YLu3Ni4Sb4 [P-43m], P = 9 GPa | optB88-vdW | theoretical smallest direct gap 0.308 eV
Hf3ZrO8 [Amm2], uniaxially strained by +1.6% along [100], zero transverse strain | HSE06@PBE | theoretical smallest direct gap 6.381 eV